Task: estimate the r2SCAN meta-GGA result for the (001) surface of Fe2GeO5 (P42/mbc).
Answer: surface energy 1.07 J m-2

Task: estimate the r2SCAN meta-GGA result for orthorhombic Al3Si (Pmma, No. 51).
Answer: magnetic moment per atom 0.00 μ_B/atom

Task: estimate the r2SCAN+rVV10 result for monoclinic CrBi2S4 (C2/m, No. 12).
Answer: mass per unit volume 6.63 g/cm³, decomposition energy (negative if stable) 44 meV atom⁻¹, cohesive energy E_c 3.63 eV/atom and total DOS at the Fermi energy 0.08 per eV per atom

Q: What does r2SCAN meta-GGA give for hexagonal Hf4MgB6 (P-6m2, No. 187)?
A: The magnetic moment per atom is 0.00 μ_B/atom.

Task: estimate the r2SCAN+rVV10 result for CuC5 (P-3m1).
Answer: maximum local moment m_max 0.11 Bohr magnetons, net magnetization 0.01 T, spin polarization ratio at the Fermi energy (absolute value) 16 % and energy of the lowest non-ferromagnetic order relative to the ferromagnetic state 14 meV per magnetic atom

Task: estimate the r2SCAN meta-GGA result for a trigonal Mg2SrSb2(01-12) slab (P-3m1, No. 164).
Answer: surface energy 0.62 J m-2

Task: estimate the r2SCAN+U result for monoclinic Co3Fe8O16H2 (Cm, No. 8).
Answer: enthalpy of formation -1.52 eV/atom

Q: What does HSE06 hybrid DFT give for Mg2Si3Te4S4 (I-42m)?
A: The calculated lowest direct bandgap is 2.98 eV and the calculated electronic band gap E_g with SOC included is 2.69 eV.

Task: estimate the r2SCAN+U result for Sr2MoO4 (I4/mmm).
Answer: calculated lowest direct bandgap 1.11 eV

Q: What does r2SCAN+U give for monoclinic WHfO4 (P2_1, No. 4) (remark: the magnetic order is undecided)?
A: The magnetic moment per atom is 0.33 μ_B/atom.

Q: What does r2SCAN+rVV10 give for triclinic Co2BPSe6 (P-1, No. 2)?
A: The mass per unit volume is 5.57 g/cm³ and the decomposition energy (negative if stable) is -18 meV atom⁻¹.

Task: estimate the r2SCAN+rVV10 result for tetragonal InGe2As (I-42d, No. 122).
Answer: mass per unit volume 5.41 g/cm³, decomposition energy (negative if stable) 226 meV atom⁻¹, cohesive energy E_c 3.41 eV/atom and total DOS at the Fermi energy 0.00 per eV per atom

Q: What does r2SCAN meta-GGA give for triclinic AlB8 (P-1, No. 2)?
A: The magnetic moment per atom is 0.00 μ_B/atom.

Task: estimate the r2SCAN meta-GGA result for monoclinic Co3O2F4 (P2_1, No. 4).
Answer: magnetic moment per atom 0.00 μ_B/atom

Task: estimate the r2SCAN meta-GGA result for Y4AgGa3 (Imma) (remark: the magnetic order is undecided).
Answer: magnetic moment per atom 0.10 μ_B/atom

Task: estimate the r2SCAN meta-GGA result for monoclinic AlGa2Mn (C2/m, No. 12) (NM calculation).
Answer: enthalpy of formation 0.04 eV/atom

Task: estimate the r2SCAN meta-GGA result for orthorhombic In2La (Imma, No. 74).
Answer: atomic volume 28.4 Å3/atom

Q: What does r2SCAN meta-GGA give for pyrochlore Mo2Y2O7?
A: The bulk modulus B_0 is 200 GPa.

Task: estimate the r2SCAN meta-GGA result for tetragonal MnCo2Si (P4/mmm, No. 123).
Answer: maximum local moment m_max 3.09 Bohr magnetons, net magnetization 1.33 T, spin polarization ratio at the Fermi energy (absolute value) 100 % and energy of the lowest non-ferromagnetic order relative to the ferromagnetic state 121 meV per magnetic atom
When MnCo2Si (Fm-3m) is measured, the saturation magnetisation is 1.282 T (bulk). When MnCo2Si (Heusler, Fm-3m) is measured, the ordered moment is 3.57 μB (for Mn).

Q: What does r2SCAN meta-GGA give for tetragonal Cu2NiMn2 (P4_2/m, No. 84)?
A: The stabilization energy of the best altermagnetic state over the best non-altermagnetic state is -12.7 meV per magnetic atom.

Task: estimate the r2SCAN meta-GGA result for monoclinic Fe2SBr2 (C2/m, No. 12).
Answer: enthalpy of formation -0.60 eV/atom

Q: What does HSE06 hybrid DFT give for orthorhombic Al2MnO5 (Cmcm, No. 63)?
A: The Young's modulus E from the HSE06 hybrid functional is 309 GPa, the G_HSE06 is 123 GPa, the B (HSE06) is 212 GPa and the highest single-crystal Young's modulus over all directions (Y_max) is 366 GPa.

Task: estimate the r2SCAN+rVV10 result for tetragonal Be2SiC2 (P-4m2, No. 115).
Answer: G 232 GPa and elastic modulus 515 GPa

Task: estimate the r2SCAN meta-GGA result for the (10-11) surface of ScTi4Mn2 (R-3m).
Answer: WF 3.25 eV